Simulation summary

When CaRuFeGe2 (I-4m2, No. 119) is calculated with DFT-PBEsol, the density of states within about 0.2 eV of the Fermi level is 0.751 states/eV per atom, the spin polarisation near the Fermi level is -51.92 %, the largest spin moment on one atom is 1.785 μB, the magnetocrystalline anisotropy (positive for an easy axis) is 0.001 meV/atom, the magnetocrystalline anisotropy per volume (positive for an easy axis) is 0.011 MJ/m³ and the orbital moment of the most magnetic element is 0.056 μB. We ran r²SCAN-L on Sn4Pb (P-3m1, No. 164) (on the lattice of In4Pb) and found that its density of states within about 0.2 eV of the Fermi level is 0.538 states/eV per atom. When BaVS3 (Pm-3m, No. 221) (at 2 GPa) is calculated with DFT-PBEsol, the density of states within about 0.2 eV of the Fermi level is 0.532 states/eV per atom and the spin polarisation near the Fermi level is 17.97 %. We ran DFT-r2SCAN on Cu6Sn (R-3m) (+0.75% biaxial strain in the (10-10) plane) and found that its density of states within about 0.2 eV of the Fermi level is 0.284 states/eV per atom, its energy relative to the unstrained cell is 0.630 meV/atom and its mean in-plane stress, positive in tension is 0.811 GPa. When ReCl6 (P-31m) (-1% biaxial strain in the (0001) plane) is calculated with TASK, the density of states within about 0.2 eV of the Fermi level is 0.488 states/eV per atom, the spin polarisation near the Fermi level is 100 % and the largest spin moment on one atom is 1.131 μB. When Ga3AlPSb3 (R3m, No. 160) (+0.5% biaxial strain in the (0001) plane) is calculated with DFT-r2SCAN, the density of states within about 0.2 eV of the Fermi level is 0.033 states/eV per atom, the energy relative to the unstrained cell is 0.493 meV/atom and the mean in-plane stress, positive in tension is 0.640 GPa. We ran optB88-vdW on Mn5Ni (Amm2, No. 38) (+1% uniaxial strain along [010]) and found that its density of states within about 0.2 eV of the Fermi level is 1.344 states/eV per atom. When rhombohedral Bi (R-3m) (-0.75% uniaxial strain along [11-20]) is calculated with DFT-r2SCAN (remark: doubtful: the k-mesh, or the interpolation on it, may be too coarse), the density of states within about 0.2 eV of the Fermi level is 0.073 states/eV per atom. We ran DFT-PBEsol on HfTaV2O6 (R3) (at 20 GPa) and found that its density of states within about 0.2 eV of the Fermi level is 0.355 states/eV per atom, its spin polarisation near the Fermi level is 81.57 % and its largest spin moment on one atom is 1.818 μB. When LaYSbBi (R3m, No. 160) (+2% uniaxial strain along [11-20], other dimensions held) is calculated with WC, the density of states within about 0.2 eV of the Fermi level is 0.159 states/eV per atom and the mean Fermi velocity is 5.753 10⁵ m/s. When La2W2C3 (C2/m, No. 12) is calculated with SCAN, the density of states within about 0.2 eV of the Fermi level is 0.350 states/eV per atom. We ran DFT-r2SCAN on Lu3Ru2Al (P4/mmm, No. 123) and found that its density of states within about 0.2 eV of the Fermi level is 0.516 states/eV per atom. We ran DFT-PBEsol on PdPtCu2O4 (P2/m, No. 10) (-3% uniaxial strain along [001], other dimensions held) and found that its density of states within about 0.2 eV of the Fermi level is 0.703 states/eV per atom and its uniaxial stress, positive in tension is -16.36 GPa. When CrAu5 (Cmmm, No. 65) (-3.6% uniaxial strain along [010], other dimensions held) is calculated with DFT-PBEsol, the density of states within about 0.2 eV of the Fermi level is 0.438 states/eV per atom, the spin polarisation near the Fermi level is 3.14 %, the largest spin moment on one atom is 3.322 μB and the uniaxial stress, positive in tension is -7.548 GPa. We ran DFT-r2SCAN on Au7Al (Fm-3m, No. 225) and found that its density of states within about 0.2 eV of the Fermi level is 0.267 states/eV per atom. We ran rSCAN on ScV2 (P6/mmm, No. 191) (+3% biaxial strain in the (0001) plane, other dimensions held) and found that its density of states within about 0.2 eV of the Fermi level is 0.831 states/eV per atom, its mean Fermi velocity is 3.103 10⁵ m/s, its energy relative to the unstrained cell is 26.98 meV/atom and its mean in-plane stress, positive in tension is 8.297 GPa.